Computed values

RPBE//r2SCAN+rVV10 predicts that the reaction O-SiH(NMe2)2* + H → O-Si(NMe2)2* + H2 (hydrogen abstraction by a radical; following O-H* + SiH(NMe2)3 → O-SiH(NMe2)2* + HNMe2; the grafted Si is bonded to one O of the surface) on low-cristobalite SiO2(101) with 4.9 single silanol groups per square nanometre (in-plane supercell area 1.63 nm²) (remark: not checked against measurements) has an adsorption energy before reaction (negative if bound) of 0.08 eV, a reaction energy (from the separated reactants to the separated products) of -0.63 eV, a reaction energy (from the separated reactants to the adsorbed products, before desorption) of -0.62 eV and a desorption energy of the gaseous product of -0.01 eV.
rev-vdW-DF2//r2SCAN+rVV10 predicts that the reaction GeCl2(g) → GeCl2* (addition to dangling bonds; the Ge atom bridges the two sites) at two neighbouring rebonded atoms at a step's foot (bare Si and bare Si) on otherwise H-covered Si(001)-2×1 with rebonded SB steps (4.73 nm² cell) (remark: not checked against measurements; one of the step's bonds has already formed) has an adsorption energy before reaction (negative if bound) of -2.53 eV.